{"formula": "Mg2Cu3P", "sg": "R-3m", "case": "same cell size and shape as Mg2Cu3As", "xc": "GGA-PBEsol", "lowest optical phonon at the zone centre (negative if imaginary) [cm⁻¹]": 86.63}